Calculated properties

Compound; Symmetry; Method; Result
orthorhombic Fe3 Mn13; Amm2; DFT (r2SCAN); enthalpy of formation 0.04 eV per atom
trigonal Bi2 Mg2 Sr1; P3̄m1; DFT (r2SCAN); bulk modulus B0 37 GPa